Computed values

Compound  Case  Theory  Remark  Result
low-density amorphous InGaZnO4 (5.53 g/cm³)  In atom (neighbours O at 2.06, 2.06, 2.09, 2.18 and 2.23 Å; nearest metal Zn at 2.89 Å; 3.54 Å from the defect) at an O vacancy holding one H (charge 0; as H on metal; the missing O was bonded to 1 In and 2 Ga; nearest metals Ga at 1.6 Å, In at 2.1 Å, Ga at 2.4 Å, In at 3.5 Å and Zn at 3.5 Å)  HSE06 on r2SCAN geometries  a learned potential made the glass; this form is never the stable one in HSE06  s contribution to the local spin moment in the PAW sphere 0.001 electrons; p-projected spin density integrated over the atomic PAW sphere 0.003 electrons; spin-up minus spin-down d occupation in the atom's PAW sphere 0.003 electrons
non-crystalline SiO2 with 4.1 surface OH groups per square nanometer  reaction O-[C4H12NSi]* + Hf(NEtMe)4 → O-Hf(NEtMe)3* + [C4H12NSi]NEtMe (Hf(NEtMe)4 = tetrakis(ethylmethylamido)hafnium) at a full inhibitor layer of bis(dimethylamino)dimethylsilane (bound by SiMe2(NMe2)2 + H* → SiC4H12N* + C2H7N; 2.1 per nm²), surface cell area 1.45 nm²  r2SCAN+rVV10  not checked against measurements; one patch of a glass that a learned potential made; the separated products may be too high; the slab has a lower form  ΔE, separated reactants → separated products -0.14 eV
tetragonal hafnium oxide  indium substitutional on hafnium (In_{Hf})  DD-RSH-CAM  this method missed its lab check  ε(3-/-) − Ev 6.08 eV; Ec − ε(3-/-) 1.23 eV